Calculated properties

PBE0-D3(BJ)/SMD//B3LYP-D4 run on hydrolytic cleavage of the scandium–nitrogen bond of the ScN model compound Sc(OH)F(H2O)-NHSc(OH)2(H2O) by H3O⁺ in aqueous acid, reactants plus 3 explicit H2O, etchant conc. 1 M, hydrolysis route (remark: this method missed its lab check; the metal has fewer neighbors than in many solids, so may react far more easily than its film; the metal may hold too few waters; ωB97M-V's barriers on metals are below measured ones; forms with a further bridge, which can be much lower, were left out) finished: free energy of activation ΔG_act (25 °C, max. rise from reactants or any prior minimum) = 50.2 kJ mol⁻¹, base-10 logarithm of the per-bond Eyring rate in s⁻¹ at 25 °C and an etchant concentration of 1 mol L⁻¹ = 4.0